First-principles data

Fe8Mn (1 0 0) surface [I4/mmm, no. 139], 8.4 Å film by GGA-PBEsol -> density of states within about 0.2 eV of the Fermi level 1.506 states/eV per atom, spin polarisation near the Fermi level -5.82 %, largest spin moment on one atom 2.833 μB
Au2PSr (1 0 0) surface [I-4m2, no. 119], 6.5 Å film by r²SCAN -> density of states within about 0.2 eV of the Fermi level 0.487 states/eV per atom
Al3Ca3IrSi2 [P-62m, no. 189] by r²SCAN (remark: doubtful) -> density of states within about 0.2 eV of the Fermi level 0.656 states/eV per atom
GaSn2Y6 (10-10) surface [P-62m, no. 189], 14.2 Å film by optB88-vdW -> density of states within about 0.2 eV of the Fermi level 1.502 states/eV per atom
Mg2Pd3As2 [C2/m], (010) surface, 9.2 Å film by mTASK -> density of states within about 0.2 eV of the Fermi level 0.385 states/eV per atom
TeSe [P212121], (010) surface, 9.9 Å film by TASK -> density of states within about 0.2 eV of the Fermi level 0.231 states/eV per atom
La2Ir2Ni [Immm], (100) surface, 4.3 Å film by GGA-PBEsol -> density of states within about 0.2 eV of the Fermi level 0.937 states/eV per atom
CrMo (0 1 0) surface [Cmmm, no. 65], 8.5 Å film by LDA -> density of states within about 0.2 eV of the Fermi level 1.081 states/eV per atom
Ni2ScZr2 (1 0 0) surface [P4/mbm, no. 127], 14.5 Å film by r2SCAN+rVV10 -> density of states within about 0.2 eV of the Fermi level 0.898 states/eV per atom
CuPdV3 (1 1 0) surface [I4mm, no. 107], 8.5 Å film by optB86b-vdW -> density of states within about 0.2 eV of the Fermi level 1.038 states/eV per atom
MoRu2 (0001) surface [P6_3/mmc, no. 194], 19.6 Å film by LDA -> density of states within about 0.2 eV of the Fermi level 1.007 states/eV per atom
AlPd2 [I4/mmm, no. 139] by r²SCAN -> density of states within about 0.2 eV of the Fermi level 0.348 states/eV per atom, mean Fermi velocity 7.478 10⁵ m/s
AlCZr2 (11-20) surface [R-3m, no. 166], 4.9 Å film by HSEsol -> density of states within about 0.2 eV of the Fermi level 0.546 states/eV per atom
Ca3Mg2Zn2, slab model of the (100) surface, about 11 Å thick (on the ordered crystal's own axes), with Cd for the outermost Mg by r²SCAN -> density of states within about 0.2 eV of the Fermi level 0.743 states/eV per atom
Ta5W [P4/mmm], (110) surface, 6.9 Å film by GGA-PBEsol -> density of states within about 0.2 eV of the Fermi level 1.103 states/eV per atom
InAl8 [I4/mmm], (100) surface, 4.4 Å film by LDA -> density of states within about 0.2 eV of the Fermi level 0.554 states/eV per atom